Simulation summary

Within PW91, Pt₂LaZn (P4/mmm, No. 123) is found to have a single-crystal elastic constant C13 of 102.5 GPa, a single-crystal elastic constant C33 of 210.3 GPa, a single-crystal elastic constant C44 of 24.32 GPa, a ν_VRH of 0.389, a longitudinal sound velocity vl (polycrystalline) of 3.433 km s⁻¹ and a speed of sound (shear waves, polycrystal) of 1.466 km s⁻¹.